Computed values

DFT-PBEsol run on Al3C3Hf4Ti2 [C2/c, monoclinic], substitutional B on the C site (B_C) (site 2 of 2), site fraction 1/6 finished: DOS within ~0.4 eV of EF = 0.431 states/eV per atom